We ran revPBE+D3 on ordered AlP0.8As0.2 [R3m] (remark: doubtful: it includes the strain energy of another functional's geometry) and found that its formation enthalpy is -0.62 eV/atom. When cubic LaOF(110) surface [F-43m] (t_film = 10.2 Å) is calculated with SCAN (remark: doubtful: it includes the strain energy of another functional's geometry), the specific surface energy is 0.86 J m⁻². We ran PBE on SnIrO4 [I41md] (remark: doubtful) and found that its D(E) averaged from about 0.4 eV below to about 0.4 eV above E_F is 0.401 states/eV per atom. When omega-phase Ti is calculated with TPSS, the D(E) averaged from about 0.4 eV below to about 0.4 eV above E_F is 1.134 states/eV per atom. We ran PBEsol on PdTeSe [P3m1] and found that its lattice parameter a is 3.900 Å and its lattice parameter c is 4.867 Å. When MoN [P6_3/mmc] is calculated with LAK, the D(E) averaged from about 0.4 eV below to about 0.4 eV above E_F is 0.376 states/eV per atom. We ran PBE on a (001) film of Ti3GaAl2 (about 14 Å thick ({101} on the underlying tetragonal axes)) and found that its D(E) averaged from about 0.2 eV below to about 0.2 eV above E_F is 1.095 states/eV per atom. We ran PBE on a nanosheet of In2S3 and found that its CBM depth below vacuum is 5.75 eV. When a slab cut parallel to the (111) plane of Al3Ag (thickness ≈ 9 Å, In substituted for the outermost Ag) is calculated with PBE (remark: doubtful), the D(E) averaged from about 0.2 eV below to about 0.2 eV above E_F is 0.445 states/eV per atom. When L12 TiZn3 [Pm-3m] is calculated with PBEsol, the formation enthalpy is -0.21 eV/atom. When Co2ZrSi2 [I4/mmm] is calculated with PW91, the D(E) averaged from about 0.2 eV below to about 0.2 eV above E_F is 0.503 states/eV per atom. When ordered Cd0.5Zn0.5Te(11-20) surface [R3m] (t_film = 9.0 Å) is calculated with Stillinger-Weber (force field), the specific surface energy is 0.63 J m⁻². When AlBAs2(11-20) surface [R3m] (t_film = 9.2 Å) is calculated with r2SCAN, the CBM depth below vacuum is 4.51 eV. We ran PBEsol+U on FeNbO4 [F222] and found that its highest spin moment of any atom is 4.064 μB. We ran PBE on SnHfGeSiO8 [Pmmm] and found that its ρ_calc is 6.650 g/cm³, its mean distance to the closest neighbouring atom is 1.945 Å, its lattice parameter a is 3.022 Å, its unit-cell parameter b is 6.563 Å and its lattice parameter c is 6.621 Å. We ran PBE on CsCl-type CoAl and found that its D(E) averaged from about 0.4 eV below to about 0.4 eV above E_F is 0.422 states/eV per atom. When Cu3Sn [P6_3/mmc] is calculated with r2SCAN+SOC (remark: doubtful), the D(E) averaged from about 0.2 eV below to about 0.2 eV above E_F is 0.281 states/eV per atom. When a slab cut parallel to the (001) plane of GeO2 (thickness ≈ 7 Å, Nb substituted for the outermost Ge) is calculated with PBEsol, the vacuum work function is 2.93 eV. When NiCuAl2 [P4/mmm] is calculated with PBEsol, the D(E) averaged from about 0.2 eV below to about 0.2 eV above E_F is 0.231 states/eV per atom, the VRH shear modulus G is 69.68 GPa, the VRH-averaged elastic modulus E is 181.3 GPa, the C11 is 196.7 GPa, the C12 is 130.5 GPa and the C13 is 130.5 GPa. We ran PBEsol on Cd3SSe2(100) surface [Imm2] (t_film = 6.5 Å) (remark: doubtful: it includes the strain energy of another functional's geometry) and found that its specific surface energy is 0.47 J m⁻². When a neutral O vacancy (site 3 of 4) in Mg5Zn3O8 [P-1] (32-atom cell, from the pure elements) is calculated with PBE, the defect formation energy is 4.66 eV. When V_{Pb}[0] in PbSi2C3 [P6_3mc] (periodic cell with 36 atoms) is calculated with PBEsol, the average outward breathing displacement of the defect's nearest neighbours is -0.560 Å and the maximum host-atom displacement is 1.061 Å. We ran PET-OMAD-S (machine-learned potential) on NbV2Si6(001) surface [C222] (t_film = 6.4 Å) and found that its specific surface energy is 2.21 J m⁻². When a nanosheet of Janus PtSSe [P3m1] (2-layer) is calculated with LDA (remark: doubtful), the VBM depth below vacuum is 5.63 eV.